First-principles data

compound & space group & method & result \\
\hline
Cu₃TeS₄ & Pmn2₁, no. 31 & r2SCAN & average partial charge on copper by Bader partitioning 0.60 e; average partial charge on tellurium by Bader partitioning 1.02 e; average partial charge on sulfur by Bader partitioning -0.70 e \\
GaInScCa & P4mm, no. 99 & r2SCAN & average partial charge on calcium by Bader partitioning 1.28 e; average partial charge on scandium by Bader partitioning 1.39 e; average partial charge on indium by Bader partitioning -1.22 e; average partial charge on gallium by Bader partitioning -1.45 e \\
IrTi₈Si₂ & C2/m, no. 12 & r2SCAN & average partial charge on titanium by Bader partitioning 0.92 e; average partial charge on iridium by Bader partitioning -2.90 e; average partial charge on silicon by Bader partitioning -2.24 e \\
Yb2ZnS4 & Pnma & r2SCAN & average partial charge on ytterbium by Bader partitioning 1.89 e; average partial charge on zinc by Bader partitioning 0.95 e; average partial charge on sulfur by Bader partitioning -1.18 e \\
CdAg₆Te₄ & I-42m, no. 121 & r²SCAN+rVV10 & average partial charge on silver by Bader partitioning 0.17 e; average partial charge on cadmium by Bader partitioning 0.61 e; average partial charge on tellurium by Bader partitioning -0.41 e \\
Ga₂Ni₉Mo & P4/mmm, no. 123 & r2SCAN & average partial charge on molybdenum by Bader partitioning 0.80 e; average partial charge on nickel by Bader partitioning -0.19 e; average partial charge on gallium by Bader partitioning 0.44 e \\
C₈H₁₂N₂S₂Zn₂ & Cmc2₁, no. 36 & r²SCAN+rVV10 & average partial charge on nitrogen by Bader partitioning -1.16 e; average partial charge on hydrogen by Bader partitioning 0.17 e; average partial charge on zinc by Bader partitioning 0.99 e; average partial charge on carbon by Bader partitioning 0.05 e; average partial charge on sulfur by Bader partitioning -1.04 e \\
Cu₃NiTi₈ & P4/mmm, no. 123 & r2SCAN & average partial charge on nickel by Bader partitioning -1.42 e; average partial charge on copper by Bader partitioning -1.19 e \\
ZnPdSc₂ & P4/mmm, no. 123 & r2SCAN & average partial charge on scandium by Bader partitioning 1.53 e; average partial charge on palladium by Bader partitioning -1.74 e; average partial charge on zinc by Bader partitioning -1.31 e \\
BiSr₄NTe & Cmcm, no. 63 & r²SCAN+rVV10 & average partial charge on strontium by Bader partitioning 1.39 e; average partial charge on bismuth by Bader partitioning -2.01 e; average partial charge on nitrogen by Bader partitioning -2.01 e; average partial charge on tellurium by Bader partitioning -1.55 e \\
half-Heusler BiCuMg & - & r2SCAN & average partial charge on magnesium by Bader partitioning 1.58 e; average partial charge on copper by Bader partitioning -0.73 e; average partial charge on bismuth by Bader partitioning -0.85 e \\
AcBN₂ & P-1, no. 2 & r2SCAN & average partial charge on actinium by Bader partitioning 2.10 e; average partial charge on boron by Bader partitioning 2.20 e; average partial charge on nitrogen by Bader partitioning -2.15 e \\